Simulation summary

Calculations on oxygen vacancy (V_O) close to the interface between amorphous La2O3 and amorphous SiO2 (3.3 Å into the amorphous SiO2 from interface 1, at a site bonded to 2 Si) with HSE (remark: one site in one model; a metastable level; not converged with the cell's size; this method missed its lab check) yield a (-1/-2) charge transition level above the VBM of amorphous La2O3 of 3.41 eV, a thermodynamic transition level (-1/-2), energy below the conduction band minimum of amorphous La2O3 of 1.31 eV, a (-1/-2) charge transition level above the VBM of amorphous SiO2 of 5.43 eV and a thermodynamic transition level (-1/-2), energy below the conduction band minimum of amorphous SiO2 of 2.04 eV.
With HSE, we obtain for oxygen vacancy (V_O) close to the interface between amorphous La2O3 and amorphous HfO2 (5.4 Å into the amorphous HfO2 from interface 1, at a site bonded to 3 Hf) (remark: one site in one model; a metastable level; the glass itself may hold the carrier; the carrier is trapped on other atoms nearby; this method missed its lab check) a (0/-1) charge transition level above the VBM of amorphous La2O3 of 4.47 eV, a thermodynamic transition level (0/-1), energy below the conduction band minimum of amorphous La2O3 of 0.26 eV, a (0/-1) charge transition level above the VBM of amorphous HfO2 of 5.14 eV and a thermodynamic transition level (0/-1), energy below the conduction band minimum of amorphous HfO2 of 0.41 eV.